ZrSi₅N₈ (I4̄), Zr_Si⁰ defect (site 2 of 2), 28-atom cell, μi = μi(pure element); AM05 (remark: doubtful: it includes the strain energy of another functional's geometry); formation energy: -1.60 eV
Hf₃WAl₂C₂ (P3m1), Wᵢ⁰ defect, 32-atom cell, μi = μi(pure element); DFT (PBEsol); formation energy: 2.20 eV
SnSi₉ (Cm), V_Si⁰ defect (site 5 of 9), supercell size: 30 atoms, chemical potential limit: Si-rich; revTPSS (remark: doubtful: it includes the strain energy of another functional's geometry); formation energy: 3.15 eV
PdPtTe₂ (P3̄m1), Nᵢ⁰ defect, 36-atom cell, μi = μi(pure element); DFT (PBEsol) (remark: doubtful); formation energy: 2.86 eV
Hf₂Ge (I4/mcm), V_Hf⁰ defect, -2% biaxial (001) strain, 24-atom supercell, Ge-rich conditions; DFT-LDA (remark: doubtful: it includes the strain energy of another functional's geometry); formation energy: 3.15 eV
InGaO3 (Cm), neutral O vacancy (site 2 of 6), 30-atom cell, from the pure elements; DFT (PBEsol); formation energy: 2.60 eV
HfZrC₂ (Pmmn), V_C⁰ defect (next to 2 Hf and 4 Zr), 32-atom cell, μi = μi(pure element); DFT-LDA; formation energy: 1.27 eV
HfTiSi₂ (Pmc2₁), Hᵢ⁰ defect, 32-atom cell, μi = μi(pure element); PET-OMat-S (machine-learned potential); formation energy: 0.19 eV
Cu₂InGaO₄ (P6̄m2), Ga_Cu⁰ defect (site 1 of 3), 48-atom cell, μi = μi(pure element); r2SCAN+rVV10 (remark: doubtful: it includes the strain energy of another functional's geometry); formation energy: -0.11 eV
Ti₆CN₅ (P1̄), Cᵢ⁰ defect, 24-atom cell, μi = μi(pure element); DFT-LDA (remark: doubtful: it includes the strain energy of another functional's geometry); formation energy: 5.46 eV
MgZn₂O₃ (P2₁), V_Mg⁰ defect, 24-atom cell, μi = μi(pure element); DFT (PBE); formation energy: 7.94 eV
WMoTe₄ (P6̄m2), V_Te⁰ defect (next to 3 Mo), 24-atom cell, μi = μi(pure element); PET-MAD-S 1.6 (machine-learned potential) (remark: doubtful: it includes the strain energy of another functional's geometry); formation energy: 2.59 eV
Na₂NiTiO₄ (P2/m), Ni_Na⁰ defect (site 2 of 2), 32-atom cell, μi = μi(pure element); vdW-DF-C09 (remark: doubtful: it includes the strain energy of another functional's geometry); formation energy: 4.22 eV
Ru3Rh (P-6m2), neutral Ru-on-Rh antisite, 36-atom cell, Ru-rich; r2SCAN+SOC (remark: doubtful: it includes the strain energy of another functional's geometry); formation energy: -0.05 eV
HfZr₃S₈ (P1), Fᵢ⁰ defect, 24-atom cell, μi = μi(pure element); DFT (PBE) (remark: doubtful: it includes the strain energy of another functional's geometry); formation energy: -1.60 eV
Mo₂SSe₃ (P3m1), Se_S⁰ defect, 24-atom cell, μi = μi(pure element); SevenNet-l3i5+D3(BJ) (machine-learned potential); formation energy: 0.42 eV
aluminium arsenide (I4̄m2), V_As⁰ defect, +1.5% biaxial (001) strain, 32-atom supercell, As-rich conditions; DFT-LDA (remark: doubtful: it includes the strain energy of another functional's geometry); formation energy: 4.64 eV
matlockite-type BaFCl (P4/nmm), V_F⁰ defect, 24-atom cell, μi = μi(pure element); SevenNet-l3i5+D3(BJ) (machine-learned potential); formation energy: 5.44 eV
LuNi4Sn (F-43m), neutral Sn vacancy, 24-atom cell, from the pure elements; DFT (PBE); formation energy: 1.38 eV
zinc-blende indium monophosphide, V_P⁰ defect, supercell size: 32 atoms, chemical potential limit: P-rich; WC (remark: doubtful: it includes the strain energy of another functional's geometry); formation energy: 2.73 eV
Pb4SnTe5 (C2/m), neutral Sn-on-Te antisite (next to 5 Pb and 1 Sn), 30-atom cell, from the pure elements; rSCAN (remark: doubtful: it includes the strain energy of another functional's geometry); formation energy: 1.84 eV
Ni₂Zn₃Si (Fd3̄m), Nᵢ⁰ defect, 24-atom cell, μi = μi(pure element); DFT (PBEsol) (remark: doubtful: it includes the strain energy of another functional's geometry); formation energy: 1.60 eV
rhombohedral germanium(II) telluride, V_Te⁰ defect, supercell size: 32 atoms, chemical potential limit: Ge-rich; MACE-MPA-0 (machine-learned potential); formation energy: 1.73 eV
diamond cubic Si (Fd-3m), neutral Si vacancy, 32-atom cell, from the pure elements; DFT (PBE); formation energy: 3.75 eV [experiment: Si (Fd-3m): vacancy formation energy = 4 eV (high-purity bulk, annealed in hydrogen)]
zinc-blende ZnSe, Liᵢ⁰ defect, supercell size: 32 atoms, chemical potential limit: Zn-rich; SevenNet-0+D3(BJ) (machine-learned potential); formation energy: -0.92 eV
Ta₃VO₁₀ (Amm2), v_Ta⁰ defect (site 3 of 3), 28-atom cell, μi = μi(pure element); LAK (remark: doubtful: it includes the strain energy of another functional's geometry); formation energy: 19.03 eV
BiSbSeTe₂ (P1), Seᵢ⁰ defect, 30-atom cell, μi = μi(pure element); PBE+D3(BJ); formation energy: 1.33 eV
MgCd₃Te₄ (P3m1), Cd_Mg⁰ defect, 32-atom cell, μi = μi(pure element); DFT (PBE); formation energy: 0.84 eV
MoSSe (Pnma), neutral S vacancy, 24-atom cell, from the pure elements; PET-OMAD-S+D3(BJ) (machine-learned potential); formation energy: 3.64 eV
MgZnO₂ (P3m1), V_O⁰ defect (next to 4 Mg), 32-atom cell, μi = μi(pure element); DFT (PBE); formation energy: 6.08 eV
K₆Si₂O₇ (P2₁/c), V_O⁰ defect (site 2 of 4), 30-atom cell, μi = μi(pure element); DFT (PBEsol) (remark: doubtful: it includes the strain energy of another functional's geometry); formation energy: 5.87 eV
TiVCo2Si2 (Pmn21), neutral Ti-on-V antisite, 24-atom cell, from the pure elements; PET-OMat-S (machine-learned potential); formation energy: -0.68 eV